Crystal	Case	Theory	Remark	Quadrupole coupling C_Q of ⁶⁷Zn [MHz]
InGaZnO₄ (amorphous)	Zn atom (bonded to 4 O at 1.90 to 2.01 Å), quenched sample no. 8, free of defects	HSE06 on r²SCAN geometries	such values missed their lab check; a learned potential made the glass	-13.3